{"formula": "interstitial O near the interface of amorphous HfO2 on amorphous InGa3Zn2O8", "case": "0.3 Å into the amorphous InGa3Zn2O8 from interface 1, bonded to 1 O + 2 Zn at charge +1, bonded to 2 Hf + 2 Zn at charge -2", "xc": "DFT-HSE06", "remark": "one site in one model; a metastable level; the glass itself may hold the carrier; includes a wider rearrangement of the stack; this method missed its lab check", "(0/-1) charge transition level above the VBM of amorphous InGa₃Zn₂O₈ [eV]": 2.34, "E_C − E_t (0/-1, a-InGa₃Zn₂O₈) [eV]": 0.52, "(0/-1) charge transition level above the VBM of amorphous HfO₂ [eV]": 1.79, "E_C − E_t (0/-1, a-HfO₂) [eV]": 3.77}
{"formula": "interstitial O near the interface of amorphous Al2O3 on amorphous InGa3Zn2O8", "case": "1.9 Å into the amorphous InGa3Zn2O8 from interface 1, bonded to 2 Ga + 1 Zn at charge +1, bonded to 1 Ga + 1 In + 1 Zn at charge -2", "xc": "DFT-HSE06", "remark": "one site in one model; a metastable level; includes a wider rearrangement of the stack; the defect moves or rebonds away from this site; not converged with the cell's size; its depth differs with its charge; this method missed its lab check", "(-1/-2) charge transition level above the VBM of amorphous InGa₃Zn₂O₈ [eV]": 1.02, "E_C − E_t (-1/-2, a-InGa₃Zn₂O₈) [eV]": 1.84, "(-1/-2) charge transition level above the VBM of amorphous Al₂O₃ [eV]": 0.77, "E_C − E_t (-1/-2, a-Al₂O₃) [eV]": 4.67}